Calculated properties

RhPt<sub>5</sub> (Cmmm, no. 65) was studied in MACE-MPA-0 (machine-learned potential), where its formation energy equals -0.01 eV/atom. Ir<sub>2</sub>NiAgAl<sub>4</sub> (Cmmm, no. 65) was studied in AM05, where its formation energy equals -0.62 eV/atom. Sr<sub>2</sub>TiSnO<sub>6</sub> (I4/m, no. 87) was studied in LAK (remark: doubtful: it includes the strain energy of another functional's geometry), where its formation energy equals -3.02 eV/atom. RbNaMg<sub>2</sub>As<sub>2</sub> (P4mm, no. 99) was studied in MACE-MPA-0 (machine-learned potential), where its formation energy equals -0.62 eV/atom. CsLiH<sub>2</sub> (R3m, no. 160) was studied in optB88-vdW, where its formation energy equals -0.14 eV/atom. Au2NaAg5 (Cmmm) was studied in PET-MAD-S 1.6 (machine-learned potential), where its formation energy equals -0.08 eV/atom. Within DFT-PBEsol, Ta4RuCo (I422) is found to have a formation energy of -0.18 eV/atom. Zr2Si (I4/mcm) was studied in DFT (LDA), where its formation energy equals -0.84 eV/atom. In experiments on it, the formation enthalpy is -50 kcal/mol (CuAl2 type, 298 K). Cu3Ag (I4/mmm) was studied in MACE-MPA-0 (machine-learned potential), where its formation energy equals 0.09 eV/atom. NbNi<sub>6</sub>Ge (P-6m2, no. 187) was studied in DFT-r2SCAN, where its formation energy equals -0.18 eV/atom. Zr<sub>2</sub>InAs (R3m, no. 160) was studied in DFT-r2SCAN, where its formation energy equals -0.78 eV/atom. ZnIn<sub>2</sub>ZrN<sub>4</sub> (I-4, no. 82) was studied in SevenNet-0+D3(BJ) (machine-learned potential), where its formation energy equals -0.45 eV/atom. Within r2SCAN+rVV10, Mo<sub>2</sub>InGaO<sub>8</sub> (Imm2, no. 44) is found to have a formation energy of -2.01 eV/atom. Within DFT-PBEsol, Ba<sub>2</sub>Se<sub>2</sub>S (Cmc2<sub>1</sub>, no. 36) is found to have a formation energy of -1.65 eV/atom. Within DFT-r2SCAN, Mn3AuN (Pm-3m, #221) (remark: not the ground state) is found to have a formation energy of -0.52 eV/atom. Within r2SCAN+SOC, TaNb3Mo4 (Pmmm) is found to have a formation energy of -0.15 eV/atom. Within DFT-HSE06, WRuSiGe<sub>3</sub> (Amm2, no. 38) (remark: doubtful: it includes the strain energy of another functional's geometry) is found to have a formation energy of 0.00 eV/atom. Within DFT-HSE06, K4OBrI (I4mm, #107) is found to have a formation energy of -1.48 eV/atom. Within DFT (LDA), Ag<sub>2</sub>CuRu (I-4m2, no. 119) (remark: doubtful: it includes the strain energy of another functional's geometry) is found to have a formation energy of 0.58 eV/atom. Within DFT-PBEsol, beta-PbF<sub>2</sub> is found to have a formation energy of -2.36 eV/atom. In experiments on it, the formation enthalpy is -676.13 kJ/mol, or -2.3359 eV/atom (beta). Within PET-OMAD-S+D3(BJ) (machine-learned potential), GaAl4N5 (R3m) is found to have a formation energy of -1.36 eV/atom. Zr<sub>3</sub>TiC (Pm-3m, no. 221) was studied in DFT-HSE06, where its formation energy equals -0.25 eV/atom. Within DFT-r2SCAN, Pb<sub>4</sub>CGe<sub>3</sub> (P3m1, no. 156) is found to have a formation energy of 0.56 eV/atom. Within r2SCAN+SOC, La<sub>6</sub>Sb<sub>2</sub>BiAs<sub>3</sub> (C2, no. 5) (remark: doubtful: it includes the strain energy of another functional's geometry) is found to have a formation energy of -1.63 eV/atom. NaRhSe<sub>2</sub> (R-3m, no. 166) was studied in DFT (LDA), where its formation energy equals -0.70 eV/atom. V<sub>3</sub>CuAg (Cmcm, no. 63) was studied in rev-vdW-DF2 (remark: doubtful: it includes the strain energy of another functional's geometry), where its formation energy equals 0.13 eV/atom. Within DFT-PBEsol, Ga<sub>2</sub>AlP<sub>2</sub>Bi (Imm2, no. 44) is found to have a formation energy of -0.20 eV/atom. Within DFT-r2SCAN, LaPtNi (Imma) is found to have a formation energy of -0.76 eV/atom. WMoPt<sub>2</sub> (Cmmm, no. 65) was studied in PET-OMAD-S (machine-learned potential), where its formation energy equals -0.26 eV/atom. Within r2SCAN+D4, KNa2ZnH5 (Immm) is found to have a formation energy of -0.21 eV/atom. Within TM, vacancy-ordered double perovskite Cs<sub>2</sub>ZrBr<sub>6</sub> is found to have a formation energy of -1.93 eV/atom. Measurements on it find a formation enthalpy of -1665 kJ/mol (298 K). Fe<sub>4</sub>Al<sub>3</sub>Si (P4/mmm, no. 123) was studied in DFT-PBEsol, where its formation energy equals -0.45 eV/atom.